- excess oxygen atom in a-NbN, most favorable site in a single supercell, 2.16, 2.20, 2.25 and 2.33 Å from nearby Nb atoms, zero-point energy not included: PBEsol on rescaled r2SCAN geometries (remark: not checked against measurements; a learned potential made the glass) solution energy per atom at the most stable site relative to triplet O2 gas -4.12 eV
- excess chlorine atom in a-Ru80P20, averaged over structural models, ZPE neglected: RPBE on rescaled r2SCAN geometries (remark: not checked against measurements; a most stable site has a host atom moved to another place, and a lower one may have been missed; a site's energy may be too low, if the glass itself settled; a learned potential made the glass) absorption energy per atom at the most stable site relative to Cl2 gas 2.02 eV
- excess bromine atom in a-W2N, in one cell, at the most stable site, with nearby atoms W 2.59, W 2.59, N 2.84, N 2.90, N 2.95, N 2.96, W 2.97 Å away, without zero-point energy: PBEsol on rescaled r2SCAN geometries (remark: not checked against measurements; the glass itself settled at a site, which makes this unsure; a most stable site has a host atom moved to another place, and a lower one may have been missed; a learned potential made the glass) absorption energy per atom at the most stable site relative to Br2 gas 0.96 eV
- excess fluorine atom in a-Ta75Si25, most favorable site in a single supercell, 2.18, 2.18, 2.23 and 2.25 Å from nearby Ta atoms, zero-point energy not included: RPBE on rescaled r2SCAN geometries (remark: not checked against measurements; a learned potential made the glass) absorption energy per atom at the most stable site relative to F2 gas -1.73 eV
- excess fluorine atom in a-Ta4N, one simulation cell, energetically preferred site, three Ta atoms at 2.04, 2.35 and 2.40 Å, ZPE neglected: PBEsol on rescaled r2SCAN geometries (remark: not checked against measurements; a learned potential made the glass) absorption energy per atom at the most stable site relative to F2 gas -3.27 eV
- excess fluorine atom in a-WSi2, one simulation cell, energetically preferred site, three Si atoms at 1.65, 2.71 and 2.72 Å, ZPE neglected: PBEsol on rescaled r2SCAN geometries (remark: not checked against measurements; a most stable site has a host atom moved to another place, and a lower one may have been missed; a learned potential made the glass) absorption energy per atom at the most stable site relative to F2 gas -3.13 eV
- an extra C atom in amorphous Ti47N33O20, mean over cells, without zero-point energy: PBEsol on rescaled r2SCAN geometries (remark: not checked against measurements; a site's energy may be too low, if the glass itself settled; a most stable site has a host atom moved to another place, and a lower one may have been missed; a learned potential made the glass) solution energy at the most stable site per atom, relative to diamond -0.91 eV